| crystal | space group | system | theory | remark | ΔEf [eV] |
|---|---|---|---|---|---|
| K2Se5 | C2/m, No. 12 | neutral vacant potassium site (VK), 28-atom simulation cell, K-rich chemical potentials | r2SCAN+D4 | - | 3.12 |
| Li2CO3 | P63/mcm | neutral O interstitial, 36-atom cell, from the pure elements | r²SCAN | - | 2.97 |
| hexagonal Na3P | P63/mmc | neutral P vacancy, 24-atom cell, P-rich | r²SCAN | - | 3.35 |
| Ge5Si2 | Imm2, No. 44 | neutral vacant germanium site (VGe) (site 6 of 6), 28-atom simulation cell, Ge-rich chemical potentials | BLYP | doubtful: it includes the strain energy of another functional's geometry | 1.55 |
| Sc4Zn3Si | R-3m, No. 166 | neutral vacant zinc site (VZn) (next to 8 Sc and 6 Zn), relative to the pure elements, supercell of 32 atoms | r²SCAN | - | 2.05 |
| OsTlCl6 | R-3m, No. 166 | neutral chlorine-on-osmium antisite defect (ClOs), relative to the pure elements, supercell of 32 atoms | PET-OMat-S (machine-learned potential) | doubtful: it relaxed to a cell whose proportions differ from the given one's by over 8% | 5.51 |
| Ga5AlN3P3 | Cm | neutral Ga vacancy (next to 1 N), 36-atom cell, from the pure elements | HSE | doubtful: it includes the strain energy of another functional's geometry | 3.86 |
| K2SrSnCl6 | R3, No. 146 | neutral lithium interstitial (Li_i), relative to the pure elements, supercell of 30 atoms | r²SCAN | - | -0.42 |
| W2CrTeO12 | P1, No. 1 | neutral oxygen interstitial (O_i), relative to the pure elements, supercell of 32 atoms | r²SCAN | - | 1.94 |
| Ba2Mg4Sn3Ge | P-4m2, No. 115 | neutral vacant tin site (VSn) (5-fold site), relative to the pure elements, supercell of 30 atoms | HSE | doubtful: it includes the strain energy of another functional's geometry | 1.78 |
| TiNb2WAl12 | Cmm2, No. 35 | neutral hydrogen interstitial (H_i), relative to the pure elements, supercell of 48 atoms | BEEF-vdW | doubtful: it includes the strain energy of another functional's geometry | 0.78 |
| VNi2Ga | P63/mmc | neutral Ga vacancy, 32-atom cell, from the pure elements | r²SCAN | - | 2.71 |
| Mg5GaSn | P4/mmm, No. 123 | neutral gallium-on-tin antisite defect (GaSn), relative to the pure elements, supercell of 28 atoms | r²SCAN | - | 0.20 |
| In3AlAsSb3 | C2 | neutral Al interstitial, 48-atom cell, from the pure elements | r2SCAN+SOC | doubtful: it includes the strain energy of another functional's geometry | 2.26 |
| Sc2CuGa2 | P4/mbm, No. 127 | neutral gallium-on-copper antisite defect (GaCu), relative to the pure elements, supercell of 30 atoms | PET-MAD-S 1.6 (machine-learned potential) | - | -0.76 |
| WTi5C4Si2 | P3m1 | neutral Ti vacancy (site 3 of 5), 48-atom cell, from the pure elements | r²SCAN | - | 5.69 |
| Zn2SSe | Pmc21 | neutral Se vacancy (site 1 of 2), 32-atom cell, from the pure elements | r2SCAN+D4 | - | 3.63 |
| Ru5Rh4Pt | Pm, No. 6 | neutral vacant ruthenium site (VRu) (site 3 of 5), relative to the pure elements, supercell of 40 atoms | HSE | doubtful: it includes the strain energy of another functional's geometry | 2.17 |
| Sc4TeSe3 | Pmmm, No. 47 | neutral selenium-on-tellurium antisite defect (SeTe), relative to the pure elements, supercell of 32 atoms | r²SCAN | - | -1.23 |
| Cd6S4SeTe | R3, No. 146 | neutral vacant sulfur site (VS) (site 1 of 2), relative to the pure elements, supercell of 24 atoms | r²SCAN | - | 2.97 |
| In3Al5PAs7 | Cm, No. 8 | neutral aluminum-on-arsenic antisite defect (AlAs) (site 7 of 7), relative to the pure elements, supercell of 48 atoms | MACE-MPA-0 (machine-learned potential) | - | 2.44 |
| LaRh2P2 | P4/nmm, No. 129 | neutral vacant rhodium site (VRh) (5-fold site), relative to the pure elements, supercell of 40 atoms | AM05 | doubtful: it includes the strain energy of another functional's geometry | 2.41 |
| MgY2N | P63/mmc, No. 194 | neutral yttrium-on-magnesium antisite defect (YMg), relative to the pure elements, supercell of 32 atoms | r²SCAN | - | -0.07 |
| Pb5S3SeTe | Imm2, No. 44 | neutral vacant sulfur site (VS) (site 3 of 3), relative to the pure elements, supercell of 30 atoms | r2SCAN+rVV10 | - | 2.68 |